DFT results

rev-vdW-DF2//r2SCAN+rVV10 run on a-Si3N4 surface bearing 4.3 NH2 groups and 4.3 NH groups per nm², reaction [C5H7O2]* + Hf(NEtMe)4 → NEtMe* + [C5H7O2]Hf(NEtMe)3 (Hf(NEtMe)4 = tetrakis(ethylmethylamido)hafnium) at a full inhibitor layer of acetylacetone (enol) (bound by Hacac + NH2* → C5H7O2* + NH3; 3.4 per nm²), less one molecule per cell,, surface cell area 1.16 nm² (remark: not checked against measurements; from a constrained structure, not a true saddle; its edge-sharing tetrahedra may be unusually reactive; one patch of a glass that a learned potential made; the slab has a lower form) finished: ΔE‡ relative to the separated reactants = 3.02 eV
r2SCAN+rVV10 run on amorphous Al2O3 with 7.2 OH/nm², reaction O-H* + SiH3(nBu) → O-SiH2(nBu)* + H2 (SiH3(nBu) = butylsilane), surface cell area 1.11 nm² (remark: this method missed its lab check on barriers; a higher saddle may lie on the way; one patch of a glass that a learned potential made; the slab has a lower form) finished: ΔE‡ relative to the separated reactants = 0.02 eV
optB88-vdW//r2SCAN+rVV10 run on amorphous TiO2 with 4.1 OH/nm², reaction [C5H5N]H* + Ru(EtCp)2 → [C5H5N]Ru(EtCp)* + EtCpH (Ru(EtCp)2 = bis(ethylcyclopentadienyl)ruthenium) at a full inhibitor layer of pyridine (bound by pyridine + H* → C5H6N*; 1.4 per nm²), less one molecule per cell,, surface cell area 1.46 nm² (remark: not checked against measurements; one patch of a glass that a learned potential made) finished: ΔE‡ relative to the separated reactants = 0.86 eV, activation energy from the adsorbed state = 2.00 eV, reaction energy to the adsorbed products, relative to the separated reactants = -0.04 eV, net reaction energy with reactants and products at infinite separation = 0.61 eV
r2SCAN+rVV10 run on bare W(110) slab, reaction Ru(EtCp)2 → Ru(EtCp)* + EtCp* (Ru(EtCp)2 = bis(ethylcyclopentadienyl)ruthenium) at a full inhibitor layer of acetylacetone (enol) (bound by Hacac → C5H7O2* + ½ H2; 2.7 per nm²), surface cell area 1.48 nm² (remark: not checked against measurements; a structure isn't fully relaxed; from a constrained structure, not a true saddle; the inhibitors move aside, over an unknown barrier) finished: ΔE‡ relative to the separated reactants = 4.57 eV, activation energy from the adsorbed state = 5.36 eV, ΔETS = ETS(with inhibitor) − ETS(without inhibitor), best site on each surface = 7.98 eV